[r2SCAN+rVV10] tetragonal silver gallium telluride (AgGaTe2) [No. 115] (remark: may be too low, without LO-TO splitting): frequency of the highest phonon mode = 233 cm⁻¹
[r²SCAN] catamarcaite Cu6GeWS8: frequency of the highest phonon mode = 441 cm⁻¹, DOS-weighted average phonon frequency ω_av = 213 cm⁻¹, Debye temperature from the first moment of the phonon density of states = 408 K, largest phonon DOS gap = 54 cm⁻¹, vibrational zero-point energy = 39.6 meV/atom, specific heat at constant volume at 298 K = 0.402 kJ/(kg K)
[r2SCAN+U] orthorhombic gadolinium orthoferrite: frequency of the highest phonon mode = 650 cm⁻¹, DOS-weighted average phonon frequency ω_av = 321 cm⁻¹, Debye temperature from the first moment of the phonon density of states = 615 K, largest phonon DOS gap = 48 cm⁻¹, vibrational zero-point energy = 59.6 meV/atom, specific heat at constant volume at 298 K = 0.383 kJ/(kg K)
[r²SCAN] tetragonal Ca4SbAsO [No. 107]: frequency of the highest phonon mode = 450 cm⁻¹, highest Γ-point LO phonon wavenumber = 422 cm⁻¹, DOS-weighted average phonon frequency ω_av = 184 cm⁻¹, Debye temperature from the first moment of the phonon density of states = 352 K, largest phonon DOS gap = 12 cm⁻¹, vibrational zero-point energy = 34.1 meV/atom
[r2SCAN+U] double perovskite Ti2MnCaO6 [No. 105]: frequency of the highest phonon mode = 791 cm⁻¹, DOS-weighted average phonon frequency ω_av = 351 cm⁻¹, Debye temperature from the first moment of the phonon density of states = 672 K, largest phonon DOS gap = 114 cm⁻¹, vibrational zero-point energy = 65.2 meV/atom, specific heat at constant volume at 298 K = 0.675 kJ/(kg K)
[r2SCAN+U] tetragonal FeGeMoO6 [No. 102]: frequency of the highest phonon mode = 820 cm⁻¹, DOS-weighted average phonon frequency ω_av = 402 cm⁻¹, Debye temperature from the first moment of the phonon density of states = 771 K, largest phonon DOS gap = 0 cm⁻¹, vibrational zero-point energy = 74.8 meV/atom, specific heat at constant volume at 298 K = 0.508 kJ/(kg K)
[r²SCAN] triclinic Nd2As4O9 [No. 2]: frequency of the highest phonon mode = 845 cm⁻¹, highest Γ-point LO phonon wavenumber = 845 cm⁻¹, DOS-weighted average phonon frequency ω_av = 333 cm⁻¹, Debye temperature from the first moment of the phonon density of states = 638 K, largest phonon DOS gap = 30 cm⁻¹, vibrational zero-point energy = 61.9 meV/atom
[r2SCAN+rVV10] C8H12FeK2N12 [R-3]: frequency of the highest phonon mode = 3644 cm⁻¹, highest Γ-point LO phonon wavenumber = 3644 cm⁻¹, DOS-weighted average phonon frequency ω_av = 977 cm⁻¹, Debye temperature from the first moment of the phonon density of states = 1874 K, largest phonon DOS gap = 1220 cm⁻¹, vibrational zero-point energy = 181.7 meV/atom